Computed values

Y6ZnTe2 (space group P-62m)
functional: r2SCAN
electronic density of states near the Fermi level (within about 0.4 eV): 1.165 states/eV per atom

Ta2CrRu (space group Fm-3m), neutral Ru-on-Ta antisite, 32-atom cell
functional: r2SCAN
electronic density of states near the Fermi level (within about 0.4 eV): 0.504 states/eV per atom

FeRh2Pt (space group P4/mmm), neutral Fe-on-Pt antisite, 32-atom cell
functional: HSE06
electronic density of states near the Fermi level (within about 0.4 eV): 0.486 states/eV per atom
spin polarization near the Fermi level: 10.59 %
net spin magnetisation per cell: 39.47 μ_B
largest on-site spin moment: 3.707 μ_B

PdSnTi<sub>6</sub> (space group Pm-3)
functional: r2SCAN-L
electronic density of states near the Fermi level (within about 0.4 eV): 1.222 states/eV per atom

Ba2Rh3PdSb4 (space group P-4m2), neutral Sb-on-Rh antisite (5-fold site), 30-atom cell
functional: r2SCAN+SOC
electronic density of states near the Fermi level (within about 0.4 eV): 0.545 states/eV per atom

SSb<sub>2</sub>Y<sub>3</sub> (space group P-3m1), antimony-site germanium (GeSb), 1 out of 8
functional: PBEsol
electronic density of states near the Fermi level (within about 0.4 eV): 0.281 states/eV per atom

Ni<sub>2</sub>PdS<sub>4</sub> (space group I4<sub>1</sub>/amd)
functional: N12
electronic density of states near the Fermi level (within about 0.4 eV): 0.609 states/eV per atom

CuGaY<sub>2</sub> (space group P4/mmm), gallium-site tin (SnGa), 1 out of 8
functional: PBEsol
electronic density of states near the Fermi level (within about 0.4 eV): 0.708 states/eV per atom

Ga<sub>3</sub>PdRh<sub>2</sub>Sc<sub>3</sub> (space group P31m), neutral gallium-on-rhodium antisite (GaRh), supercell size: 27 atoms
functional: HSE06
electronic density of states near the Fermi level (within about 0.4 eV): 0.491 states/eV per atom

IrO<sub>5</sub>SrZn (space group C2/c)
functional: LDA
electronic density of states near the Fermi level (within about 0.4 eV): 0.670 states/eV per atom
spin polarization near the Fermi level: -2.77 %
largest on-site spin moment: 0.518 μ_B

K3WS4 (space group I-43m), neutral K vacancy, 32-atom cell
functional: PBEsol
electronic density of states near the Fermi level (within about 0.4 eV): 0.498 states/eV per atom

Mo<sub>5</sub>Ta<sub>3</sub> (space group Cmmm), neutral molybdenum-on-tantalum antisite (MoTa) (site 1 of 2), supercell size: 32 atoms
functional: r2SCAN
electronic density of states near the Fermi level (within about 0.4 eV): 0.524 states/eV per atom

ordered SrSi<sub>0.5</sub>Ge<sub>0.5</sub>S<sub>3</sub> (space group Fm-3m)
functional: HSE06
electronic density of states near the Fermi level (within about 0.4 eV): 0.355 states/eV per atom

AuGa<sub>2</sub>PdSr (space group Cmme)
functional: HSE06
electronic density of states near the Fermi level (within about 0.4 eV): 0.410 states/eV per atom

Ti2GaN (space group P63/mmc), Nb substituting for Ti, 1 in 16
functional: PBEsol
electronic density of states near the Fermi level (within about 0.4 eV): 0.429 states/eV per atom

Mg<sub>2</sub>MoPd<sub>9</sub> (space group P4/mmm)
functional: HSE06
electronic density of states near the Fermi level (within about 0.4 eV): 0.451 states/eV per atom

orthorhombic Pd<sub>2</sub>Sn
functional: PBEsol
electronic density of states near the Fermi level (within about 0.4 eV): 0.350 states/eV per atom

CoNiTi<sub>2</sub> (space group Amm2)
functional: r2SCAN+rVV10
electronic density of states near the Fermi level (within about 0.4 eV): 0.750 states/eV per atom

Cu<sub>3</sub>Ge<sub>2</sub>La (space group P6<sub>3</sub>/mmc)
functional: HSE12
electronic density of states near the Fermi level (within about 0.4 eV): 0.293 states/eV per atom

LaPdZn (space group Pnma), zinc-site lithium (LiZn), 1 out of 8
functional: r2SCAN+SOC
electronic density of states near the Fermi level (within about 0.4 eV): 0.635 states/eV per atom

NiAs-type AlP (space group P63/mmc), Sb substituting for Al, 1 in 18
functional: vdW-DF3-opt2
electronic density of states near the Fermi level (within about 0.4 eV): 0.134 states/eV per atom

ScTeY (space group P4/nmm), neutral scandium-on-yttrium antisite (ScY), supercell size: 24 atoms
functional: HSE06
electronic density of states near the Fermi level (within about 0.4 eV): 0.686 states/eV per atom

ordered Hf<sub>0.75</sub>Zr<sub>0.25</sub>SeTe (space group P3m1)
functional: r2SCAN+D3(BJ)
electronic density of states near the Fermi level (within about 0.4 eV): 0.192 states/eV per atom

GeHfPd (space group P31m), germanium-site antimony (SbGe) (next to 6 Hf and 3 Pd), 1 out of 9
functional: PBEsol
electronic density of states near the Fermi level (within about 0.4 eV): 0.362 states/eV per atom

MoNbS<sub>2</sub>Se<sub>2</sub>, sulfur-site phosphorus (PS) (next to 1 Mo and 2 Nb) in a sheet, 1 out of 12
functional: GFN1-xTB (tight binding)
electronic density of states near the Fermi level (within about 0.4 eV): 0.613 states/eV per atom

Co<sub>9</sub>MoTa<sub>2</sub> (space group P4/mmm)
functional: r2SCAN
electronic density of states near the Fermi level (within about 0.4 eV): 0.784 states/eV per atom

Fe<sub>6</sub>GaMn (space group P-6m2), iron-site aluminum (AlFe) (site 2 of 2), 1 out of 18
functional: r2SCAN
electronic density of states near the Fermi level (within about 0.4 eV): 0.749 states/eV per atom
spin polarization near the Fermi level: -48.61 %
net spin magnetisation per cell: 51.86 μ_B
largest on-site spin moment: 3.394 μ_B

ordered HfSe<sub>1.5</sub>Te<sub>0.5</sub> (space group P3m1), tellurium-site arsenic (AsTe) (site 1 of 2), 1 out of 8
functional: HISS
electronic density of states near the Fermi level (within about 0.4 eV): 0.070 states/eV per atom

Co<sub>7</sub>IrRh<sub>6</sub> (space group P3m1)
functional: PBEsol+SOC
electronic density of states near the Fermi level (within about 0.4 eV): 1.288 states/eV per atom
largest on-site spin moment: 1.826 μ_B
highest atom-resolved orbital moment m<sub>L</sub> in absolute value: 0.098 μ_B

Sc6Ru5Fe (space group Immm), neutral Fe-on-Ru antisite (site 3 of 3), 24-atom cell
functional: HSE06
electronic density of states near the Fermi level (within about 0.4 eV): 0.407 states/eV per atom
spin polarization near the Fermi level: -11.39 %
net spin magnetisation per cell: 7.488 μ_B
largest on-site spin moment: 3.092 μ_B

Ge<sub>5</sub>TeY<sub>8</sub> (space group I-4), neutral tellurium interstitial (Te<sub>i</sub>), supercell size: 28 atoms
functional: PBEsol
electronic density of states near the Fermi level (within about 0.4 eV): 0.624 states/eV per atom

LaMgRh<sub>4</sub> (space group F-43m), neutral rhodium-on-lanthanum antisite (RhLa), supercell size: 24 atoms
functional: PBEsol
electronic density of states near the Fermi level (within about 0.4 eV): 1.019 states/eV per atom